Computed values

amorphous InGaZnO4 of low density (5.53 g/cm³), O atom (neighbours Ga at 1.85 Å (which has 4 O), Ga at 1.88 Å (4 O), Zn at 2.05 Å (5 O); 2.61 Å from the defect) at interstitial H (charge -1; as H on metal; nearest metals Ga at 1.7 Å, Ga at 2.0 Å, Zn at 2.9 Å, Ga at 2.9 Å and Ga at 3.4 Å); HSE06 ΔSCF on r2SCAN geometries (remark: not checked against measurements; a learned potential made the glass; usually not the lowest form at this charge; includes a lasting rearrangement of the glass; without the cell's charged background, about 0.2 eV higher per unit of positive charge); O 1s binding energy relative to the average for oxygen in the defect-free film -0.11 eV